* Sn2S3Se (Cm), sheet, 4 layers: HSE06@PBE (remark: doubtful) E_vac − E_VBM 6.37 eV
* InN, (11-20) film, about 7 Å thick: HSE06@PBE E_vac − E_VBM 5.97 eV
* SnSi3H, nanosheet, Cl-terminated in place of the outermost H: DFT (r2SCAN) E_vac − E_VBM 6.02 eV
* rhombohedral Al4P3As (No. 160), (11-20) slab, film 7.9 angstroms in thickness: HSE06+D3(BJ) E_vac − E_VBM 6.11 eV